Computed values

Compound; Space group; Case; Theory; Result
Zr3VC2N2; P-6m2, no. 187; -; DFT (PBEsol); "density of states within about 0.2 eV of the Fermi level 0.374 states/eV per atom; shear modulus (Hill average) 149.5 GPa; Young's modulus (Hill average) 377.8 GPa; elastic constant C11 473.9 GPa; elastic constant C12 141.0 GPa; elastic constant C13 185.0 GPa"
Sc2Co5IrB4; Cmmm, no. 65; -; HSE03; theoretical band gap 0.00 eV
TiRu2Sn; Fm-3m, no. 225; constrained to the ZrRu2Sn lattice; DFT (PBEsol); theoretical band gap 0.00 eV
Hg2Zn3S5; R3m, no. 160; -; hybrid DFT (HSE06); theoretical smallest direct gap 1.575 eV